DFT results

- dimerized Si(100) (2×1) fully covered by NH₂/H pairs, one per dimer, with the NH₂ groups in line along one side of the row, Cl atom (in ClH2Si; bonded to Si) of reacted SiH2Cl2 (split into ClH4NSi (with NH2 from the slab, with no bond to the surface) and Cl (on Si)), adsorption density 0.85 nm⁻²: r2SCAN on r2SCAN+rVV10 geometries (remark: other products may be lower) ground-state Bader charge of Cl -0.79 e, final-state Bader charge of Cl, including the core-hole charge -0.01 e, Bader electron gain ΔN of the adsorbate in response to core ionization (overestimates the transferred charge) 0.16
- rhombohedral LaAlO3 [R-3c], vacancy of La next to interstitial H, in its lowest form at each charge: hybrid DFT (HSE06) (remark: rough, as the host's stress is far from linear; not checked against measurements) relaxation volume (charge state -2, electron reservoir at the VBM) 0.6 Å^3, ΔV_rel (q = -2, E_F = E_C) 3.6 Å^3, rate of change of the formation energy with equibiaxial tensile strain in (001), charge -2, Fermi level at the top of the valence band 69 meV/%, lowest slope of formation energy vs. tensile strain among defect orientations, uniaxial stress along [100], charge -2, Fermi level at the valence band maximum -55 meV/%, formation energy change per unit tensile strain under [100] uniaxial stress, highest value over orientations, q = -2, E_F at the valence band maximum 51 meV/%
- gas-phase reaction GeCl3(OiPr) → GeHCl3 + Me2CO: ωB97M(2)//PBE0-D3(BJ) (remark: not checked against measurements) ΔH^‡(298 K), single step 255.5 kJ/mol
- InGaZnO4 [P2/m], N on O's site next to a vacancy of O, with its cations ordered, on the O site with 2 Ga + 2 Zn neighbours at a mean 1.99 Å and the O site with 2 Ga + 2 Zn neighbours at a mean 2.03 Å, net spin 1 μB at charge 0 and 0 μB at charge -1: HISS (remark: one charge is never the lowest (negative U); such barriers missed their lab check, and real ones can be far lower) height of the crossing point above the initial-state minimum in the configuration coordinate diagram, electron capture at q = 0 0.09 eV, E_b (Marcus), electron capture, q = 0 0.09 eV, Marcus activation energy for hole capture by the defect in charge state -1 1.08 eV
- a shorted capacitor of wurtzite Al0.67Sc0.33N (0001) between Al(111) electrodes, 8 cation planes thick, ordered alloy with zigzag chains of the rarer cation, fcc Al strained to fit the film, abrupt single-domain model, with 1/3 H added for each outermost cation at its top interface, polarized away from the top interface, planes counted from the interface that the polarization points away from: r2SCAN+rVV10 (remark: not checked against measurements; an electrode reconstructed) average atoms-in-molecules (AIM) charge per cation in cation layer 7 2.23 e, average atoms-in-molecules (AIM) charge per cation in cation layer 8 2.05 e
- ZrNi2Si2 [I4/mmm], averaged over orientations, single crystal with fully diffuse surfaces: r2SCAN + a Boltzmann size-effect model (remark: not checked against measurements; its bulk resistivity comes from a calculation that missed its lab check) ρ_film (5 nm, 295 K) 23.6 uOhm cm, ρ_film (10 nm, 295 K) 18.5 uOhm cm, ρ_film (20 nm, 295 K) 15.9 uOhm cm, ρ_film (50 nm, 295 K) 14.3 uOhm cm
- CuAu-type In₀.₅Ga₀.₅As, interstitial hydrogen, In and Ga in alternate (001) planes (the real alloy is mostly random), charge +1, Cs symmetry, local vibrational mode: the highest of 3, mainly a stretch of As-H: DFT (r2SCAN) (remark: rough, as the stretch pulls hard on its neighbours) H→D isotope shift of the defect's harmonic vibrational frequency -579.7 1/cm, ratio of harmonic wavenumbers before and after replacing the H atom in the defect with deuterium 1.406
- SiH₂OC(CH₃)(CHC(CH₃)(O))* → acac* + SiH₂* on the Si-terminated IrSi(011) surface (b < a < c), acac: acetylacetonate: rev-vdW-DF2 (remark: not checked against measurements) reaction energy E_rxn, non-interacting separate adsorbates 0.53 eV